We ran r²SCAN on an O atom (bonded to 1 In and 3 Zn; to 1 In and 2 Zn without the defect; 2.84 Å from the defect) at an O vacancy holding two H (charge +2; as one H on metal and a hydroxyl; the missing O was bonded to 1 In and 3 Zn; nearest metals Zn at 2.0 Å, Zn at 2.3 Å, Zn at 2.4 Å, In at 2.4 Å and Zn at 3.2 Å) in amorphous indium zinc oxide with an atomic In:Zn ratio of 1:3 (remark: not checked against measurements; a learned potential made the glass; without the cell's charged background, about 0.2 eV higher per unit of positive charge; with the core hole its sign may differ) and found that its O 1s binding energy shift without final-state effects, relative to the O average in the defect-free film is 0.27 eV and its initial-state O 1s core-level shift (CLS) from the same atom's binding energy in the pristine structure is 0.76 eV. When an O atom (bonded to 2 In and 1 Ga; 3.06 Å from the defect) at interstitial H (charge -1; as a hydroxyl; nearest metals In at 2.6 Å, Ga at 2.7 Å, In at 2.7 Å, In at 2.7 Å and In at 2.8 Å) in amorphous In-Ga-Zn oxide (In:Ga:Zn = 10:1:1) is calculated with r²SCAN (remark: not checked against measurements; a learned potential made the glass; it may ionize in a larger cell; metals trap two of the electrons, and in HSE06 such forms are almost never as stable as charge +1; without the cell's charged background, about 0.2 eV higher per unit of positive charge; with the core hole its sign may differ), the O 1s binding energy shift without final-state effects, relative to the O average in the defect-free film is 0.12 eV and the initial-state O 1s core-level shift (CLS) from the same atom's binding energy in the pristine structure is 0.27 eV. We ran r²SCAN on an O atom (bonded to 1 In, 1 Ga and 1 Zn; 2.85 Å from the defect) at interstitial H (charge -1; as H on metal; nearest metals Zn at 1.6 Å, Zn at 2.0 Å, In at 2.7 Å, Ga at 2.8 Å and Zn at 3.1 Å) in amorphous InGaZnO$_4$ quenched at 270 K/ps (remark: not checked against measurements; a learned potential made the glass; usually not the lowest form at this charge; includes a lasting rearrangement of the glass; without the cell's charged background, about 0.2 eV higher per unit of positive charge; with the core hole its sign may differ) and found that its O 1s binding energy shift without final-state effects, relative to the O average in the defect-free film is -0.38 eV and its initial-state O 1s core-level shift (CLS) from the same atom's binding energy in the pristine structure is -0.07 eV. We ran r²SCAN on an O atom (bonded to 2 In, 1 Ga and 1 Zn; 2.33 Å from the defect) at an O vacancy (charge +2; the missing O was bonded to 2 In, 1 Ga and 1 Zn; nearest metals Zn at 2.0 Å, In at 2.2 Å, Ga at 2.3 Å, In at 2.6 Å and Zn at 3.1 Å) in amorphous In-Ga-Zn oxide (In:Ga:Zn = 4:2:3) (remark: not checked against measurements; a learned potential made the glass; without the cell's charged background, about 0.2 eV higher per unit of positive charge; with the core hole its sign may differ) and found that its O 1s binding energy shift without final-state effects, relative to the O average in the defect-free film is 0.53 eV and its initial-state O 1s core-level shift (CLS) from the same atom's binding energy in the pristine structure is 0.27 eV. When an O atom (bonded to 1 Ga and 3 Zn; 2.76 Å from the defect) at interstitial H (charge -1; as a hydroxyl; nearest metals Zn at 2.5 Å, Ga at 2.6 Å, Zn at 2.6 Å, Zn at 2.6 Å and Zn at 2.6 Å) in amorphous gallium zinc oxide with an atomic Ga:Zn ratio of 1:1 is calculated with r²SCAN (remark: not checked against measurements; a learned potential made the glass; it may ionize in a larger cell; metals trap two of the electrons, and in HSE06 such forms are almost never as stable as charge +1; includes a lasting rearrangement of the glass; without the cell's charged background, about 0.2 eV higher per unit of positive charge; with the core hole its sign may differ), the O 1s binding energy shift without final-state effects, relative to the O average in the defect-free film is 0.41 eV and the initial-state O 1s core-level shift (CLS) from the same atom's binding energy in the pristine structure is 0.13 eV. We ran r²SCAN on an O atom (bonded to 1 In and 2 Ga; 2.78 Å from the defect) at an O vacancy holding one H (charge -1; as H on metal; the missing O was bonded to 1 Ga and 2 Zn; nearest metals Ga at 1.8 Å, Zn at 2.0 Å, Zn at 2.6 Å, Zn at 3.2 Å and Zn at 3.7 Å) in amorphous mixed oxide of indium, gallium and zinc in the atomic proportions 1:1:2 (remark: not checked against measurements; a learned potential made the glass; it may ionize in a larger cell; metals trap two of the electrons, and in HSE06 such forms are almost never as stable as charge +1; includes a lasting rearrangement of the glass; without the cell's charged background, about 0.2 eV higher per unit of positive charge; with the core hole its sign may differ) and found that its O 1s binding energy shift without final-state effects, relative to the O average in the defect-free film is 0.15 eV and its initial-state O 1s core-level shift (CLS) from the same atom's binding energy in the pristine structure is 0.14 eV. We ran r²SCAN on an O atom (neighbours In at 2.11 Å (which has 6 O), In at 2.12 Å (5 O), In at 2.25 Å (5 O), In at 2.26 Å (6 O)) in amorphous In-Ga oxide (In:Ga = 3:1) (defect-free, quenched sample 1) (remark: not checked against measurements; a learned potential made the glass) and found that its O 1s binding energy shift without final-state effects, relative to the O average in the defect-free film is 0.35 eV. When an O atom (bonded to 3 In; 3.69 Å from the defect) at interstitial H (charge -1; as H on metal; nearest metals Ga at 1.9 Å, In at 2.0 Å, Zn at 2.5 Å, In at 3.0 Å and In at 3.1 Å) in amorphous In-Ga-Zn oxide (In:Ga:Zn = 2:1:1) is calculated with r²SCAN (remark: not checked against measurements; a learned potential made the glass; usually not the lowest form at this charge; without the cell's charged background, about 0.2 eV higher per unit of positive charge; with the core hole its sign may differ), the O 1s binding energy shift without final-state effects, relative to the O average in the defect-free film is -0.16 eV and the initial-state O 1s core-level shift (CLS) from the same atom's binding energy in the pristine structure is -0.11 eV. We ran r²SCAN on an O atom (bonded to 2 In and 1 Ga; 2.62 Å from the defect) at an O vacancy (charge +2; the missing O was bonded to 2 In and 2 Ga; nearest metals Ga at 2.2 Å, In at 2.6 Å, In at 2.7 Å, Ga at 2.7 Å and Ga at 3.4 Å) in amorphous indium gallium oxide with an atomic In:Ga ratio of 2:1 (remark: not checked against measurements; a learned potential made the glass; without the cell's charged background, about 0.2 eV higher per unit of positive charge; with the core hole its sign may differ) and found that its O 1s binding energy shift without final-state effects, relative to the O average in the defect-free film is 0.18 eV and its initial-state O 1s core-level shift (CLS) from the same atom's binding energy in the pristine structure is 0.32 eV. When an O atom (bonded to 3 In and 1 Zn; 3.22 Å from the defect) at an O vacancy (charge 0; the missing O was bonded to 3 In and 1 Zn; nearest metals In at 1.2 Å, Zn at 2.1 Å, In at 2.3 Å, In at 3.1 Å and In at 3.2 Å) in amorphous In-Zn oxide (In:Zn = 1:2) is calculated with r²SCAN (remark: not checked against measurements; a learned potential made the glass; the structure isn't a minimum in HSE06; with the core hole its sign may differ), the O 1s binding energy shift without final-state effects, relative to the O average in the defect-free film is 0.52 eV and the initial-state O 1s core-level shift (CLS) from the same atom's binding energy in the pristine structure is 0.24 eV. We ran r²SCAN on an O atom (bonded to 2 Ga and 1 Zn; 2.08 Å from the defect) at interstitial H (charge +1; as a hydroxyl; nearest metals Ga at 2.5 Å, Ga at 2.5 Å, Zn at 2.6 Å, Zn at 2.9 Å and Ga at 3.1 Å) in amorphous gallium zinc oxide with an atomic Ga:Zn ratio of 5:1 (remark: not checked against measurements; a learned potential made the glass; without the cell's charged background, about 0.2 eV higher per unit of positive charge; with the core hole its sign may differ) and found that its O 1s binding energy shift without final-state effects, relative to the O average in the defect-free film is 0.37 eV and its initial-state O 1s core-level shift (CLS) from the same atom's binding energy in the pristine structure is 0.27 eV. We ran r²SCAN on an O atom (bonded to 3 Ga; 2.84 Å from the defect) at interstitial H (charge -1; as H on metal; nearest metals Ga at 1.6 Å, Ga at 2.4 Å, Ga at 2.6 Å, Ga at 2.9 Å and Ga at 2.9 Å) in amorphous Ga2O3 (remark: not checked against measurements; a learned potential made the glass; the structure isn't a minimum in HSE06; usually not the lowest form at this charge; without the cell's charged background, about 0.2 eV higher per unit of positive charge; with the core hole its sign may differ) and found that its O 1s binding energy shift without final-state effects, relative to the O average in the defect-free film is -0.40 eV and its initial-state O 1s core-level shift (CLS) from the same atom's binding energy in the pristine structure is -0.08 eV. We ran r²SCAN on an O atom (bonded to 2 In and 1 Ga; 2.58 Å from the defect) at interstitial H (charge -1; as H on metal; nearest metals In at 1.8 Å, Ga at 2.0 Å, Ga at 2.6 Å, Zn at 2.8 Å and In at 3.4 Å) in amorphous mixed oxide of indium, gallium and zinc in the atomic proportions 5:1:3 (remark: not checked against measurements; a learned potential made the glass; usually not the lowest form at this charge; without the cell's charged background, about 0.2 eV higher per unit of positive charge; with the core hole its sign may differ) and found that its O 1s binding energy shift without final-state effects, relative to the O average in the defect-free film is -0.23 eV and its initial-state O 1s core-level shift (CLS) from the same atom's binding energy in the pristine structure is -0.11 eV. When an O atom (bonded to 2 Ga and 1 Zn; 3.93 Å from the defect) at an O vacancy holding one H (charge +1; as H on metal; the missing O was bonded to 2 Ga and 1 Zn; nearest metals Ga at 1.8 Å, Zn at 2.3 Å, Ga at 2.3 Å, Zn at 3.1 Å and Ga at 3.1 Å) in amorphous mixed oxide of indium, gallium and zinc in the atomic proportions 1:3:6 is calculated with r²SCAN (remark: not checked against measurements; a learned potential made the glass; without the cell's charged background, about 0.2 eV higher per unit of positive charge; with the core hole its sign may differ), the O 1s binding energy shift without final-state effects, relative to the O average in the defect-free film is 0.38 eV and the initial-state O 1s core-level shift (CLS) from the same atom's binding energy in the pristine structure is 0.05 eV. We ran r²SCAN on an O atom (bonded to 3 In and 1 Zn; 2.76 Å from the defect) at an O vacancy (charge 0; the missing O was bonded to 1 In and 3 Zn; nearest metals In at 1.7 Å, Zn at 2.0 Å, Zn at 2.3 Å, Zn at 2.5 Å and Zn at 3.4 Å) in amorphous In-Ga-Zn oxide (In:Ga:Zn = 3:1:2) (remark: not checked against measurements; a learned potential made the glass; it may ionize in a larger cell; with the core hole its sign may differ) and found that its O 1s binding energy shift without final-state effects, relative to the O average in the defect-free film is -0.27 eV and its initial-state O 1s core-level shift (CLS) from the same atom's binding energy in the pristine structure is 0.02 eV. When an O atom (bonded to 3 In; 2.56 Å from the defect) at interstitial H (charge +1; as a hydroxyl; nearest metals In at 2.7 Å, In at 2.7 Å, In at 2.8 Å, In at 3.0 Å and In at 3.1 Å) in amorphous In-Ga-Zn oxide (In:Ga:Zn = 4:1:1) is calculated with r²SCAN (remark: not checked against measurements; a learned potential made the glass; the structure isn't a minimum in HSE06; includes a lasting rearrangement of the glass; without the cell's charged background, about 0.2 eV higher per unit of positive charge; with the core hole its sign may differ), the O 1s binding energy shift without final-state effects, relative to the O average in the defect-free film is -0.53 eV and the initial-state O 1s core-level shift (CLS) from the same atom's binding energy in the pristine structure is -0.07 eV. When an O atom (neighbours Zn at 1.87 Å (which has 4 O), Zn at 1.91 Å (4 O), In at 2.03 Å (5 O); 3.4 Å from the defect) at an O vacancy holding one H (charge -1; as H on metal; the missing O was bonded to 2 In and 2 Zn; nearest metals Zn at 2.0 Å, In at 2.1 Å, In at 2.3 Å, Zn at 2.4 Å and Ga at 2.7 Å) in amorphous In-Ga-Zn oxide (In:Ga:Zn = 2:1:2) is calculated with r²SCAN (remark: not checked against measurements; a learned potential made the glass; it may ionize in a larger cell; metals trap two of the electrons, and in HSE06 such forms are almost never as stable as charge +1; without the cell's charged background, about 0.2 eV higher per unit of positive charge; with the core hole its sign may differ), the O 1s binding energy shift without final-state effects, relative to the O average in the defect-free film is -0.62 eV and the initial-state O 1s core-level shift (CLS) from the same atom's binding energy in the pristine structure is -0.57 eV. When an O atom (bonded to 1 In and 3 Zn; 2.74 Å from the defect) at interstitial H (charge -1; as a hydroxyl; nearest metals Zn at 2.4 Å, Zn at 2.5 Å, In at 2.6 Å, Zn at 2.7 Å and In at 2.9 Å) in amorphous indium zinc oxide with an atomic In:Zn ratio of 1:5 is calculated with r²SCAN (remark: not checked against measurements; a learned potential made the glass; it may ionize in a larger cell; metals trap two of the electrons, and in HSE06 such forms are almost never as stable as charge +1; without the cell's charged background, about 0.2 eV higher per unit of positive charge; with the core hole its sign may differ), the O 1s binding energy shift without final-state effects, relative to the O average in the defect-free film is -0.28 eV and the initial-state O 1s core-level shift (CLS) from the same atom's binding energy in the pristine structure is -0.05 eV. We ran r²SCAN on an O atom (bonded to 2 In and 1 Ga; 2.75 Å from the defect) at interstitial H (charge -1; as a hydroxyl; nearest metals Ga at 2.4 Å, In at 2.6 Å, In at 2.7 Å, In at 3.2 Å and In at 3.2 Å) in amorphous mixed oxide of indium, gallium and zinc in the atomic proportions 2:2:1 (remark: not checked against measurements; a learned potential made the glass; metals trap two of the electrons, and in HSE06 such forms are almost never as stable as charge +1; includes a lasting rearrangement of the glass; without the cell's charged background, about 0.2 eV higher per unit of positive charge; with the core hole its sign may differ) and found that its O 1s binding energy shift without final-state effects, relative to the O average in the defect-free film is 0.26 eV and its initial-state O 1s core-level shift (CLS) from the same atom's binding energy in the pristine structure is 0.06 eV. We ran r²SCAN on an O atom (bonded to 3 Zn; 3.36 Å from the defect) at an O vacancy (charge 0; the missing O was bonded to 1 In and 3 Zn; nearest metals Zn at 1.5 Å, Zn at 1.7 Å, In at 1.9 Å, Zn at 2.5 Å and Zn at 3.6 Å) in amorphous In-Ga-Zn oxide (In:Ga:Zn = 1:1:4) (remark: not checked against measurements; a learned potential made the glass; with the core hole its sign may differ) and found that its O 1s binding energy shift without final-state effects, relative to the O average in the defect-free film is -0.38 eV and its initial-state O 1s core-level shift (CLS) from the same atom's binding energy in the pristine structure is -0.04 eV. We ran r²SCAN on an O atom (bonded to 2 In and 1 Ga; 3.37 Å from the defect) at an O vacancy (charge 0; the missing O was bonded to 1 In and 2 Ga; nearest metals In at 1.6 Å, Ga at 1.7 Å, Ga at 2.1 Å, Ga at 3.5 Å and Ga at 3.7 Å) in amorphous mixed oxide of indium, gallium and zinc in the atomic proportions 1:2:1 (remark: not checked against measurements; a learned potential made the glass; with the core hole its sign may differ) and found that its O 1s binding energy shift without final-state effects, relative to the O average in the defect-free film is -0.70 eV and its initial-state O 1s core-level shift (CLS) from the same atom's binding energy in the pristine structure is -0.05 eV. We ran r²SCAN on an O atom (bonded to 1 In and 2 Ga; 3.62 Å from the defect) at an O vacancy holding one H (charge +1; as H on metal; the missing O was bonded to 2 In, 1 Ga and 1 Zn; nearest metals In at 2.1 Å, In at 2.2 Å, Ga at 2.2 Å, Zn at 2.6 Å and Zn at 3.6 Å) in amorphous mixed oxide of indium, gallium and zinc in the atomic proportions 1:3:2 (remark: not checked against measurements; a learned potential made the glass; without the cell's charged background, about 0.2 eV higher per unit of positive charge; with the core hole its sign may differ) and found that its O 1s binding energy shift without final-state effects, relative to the O average in the defect-free film is 0.62 eV and its initial-state O 1s core-level shift (CLS) from the same atom's binding energy in the pristine structure is 0.00 eV. When an O atom (neighbours Ga at 1.82 Å (which has 4 O), Ga at 1.93 Å (6 O), Ga at 1.98 Å (4 O); 2.76 Å from the defect) at interstitial H (charge -1; as H on metal; nearest metals Ga at 1.7 Å, In at 2.0 Å, Ga at 3.1 Å, Ga at 3.2 Å and Ga at 3.2 Å) in amorphous indium gallium oxide with an atomic In:Ga ratio of 1:5 is calculated with r²SCAN (remark: not checked against measurements; a learned potential made the glass; usually not the lowest form at this charge; includes a lasting rearrangement of the glass; without the cell's charged background, about 0.2 eV higher per unit of positive charge; with the core hole its sign may differ), the O 1s binding energy shift without final-state effects, relative to the O average in the defect-free film is -0.76 eV and the initial-state O 1s core-level shift (CLS) from the same atom's binding energy in the pristine structure is -0.45 eV. We ran r²SCAN on an O atom (bonded to 2 In and 1 Ga; 3.22 Å from the defect) at interstitial H (charge +1; as a hydroxyl; nearest metals Ga at 2.4 Å, Zn at 2.8 Å, In at 2.8 Å, In at 3.4 Å and In at 3.5 Å) in amorphous mixed oxide of indium, gallium and zinc in the atomic proportions 2:3:1 (remark: not checked against measurements; a learned potential made the glass; without the cell's charged background, about 0.2 eV higher per unit of positive charge; with the core hole its sign may differ) and found that its O 1s binding energy shift without final-state effects, relative to the O average in the defect-free film is -0.02 eV and its initial-state O 1s core-level shift (CLS) from the same atom's binding energy in the pristine structure is 0.14 eV. When an O atom (bonded to 2 Ga and 1 Zn; 3.55 Å from the defect) at an O vacancy holding one H (charge -1; as H on metal; the missing O was bonded to 3 Ga; nearest metals Ga at 1.8 Å, Ga at 2.2 Å, Ga at 2.4 Å, Ga at 2.8 Å and Zn at 3.2 Å) in amorphous mixed oxide of indium, gallium and zinc in the atomic proportions 1:4:1 is calculated with r²SCAN (remark: not checked against measurements; a learned potential made the glass; it may ionize in a larger cell; metals trap two of the electrons, and in HSE06 such forms are almost never as stable as charge +1; without the cell's charged background, about 0.2 eV higher per unit of positive charge; with the core hole its sign may differ), the O 1s binding energy shift without final-state effects, relative to the O average in the defect-free film is -0.49 eV and the initial-state O 1s core-level shift (CLS) from the same atom's binding energy in the pristine structure is -0.61 eV.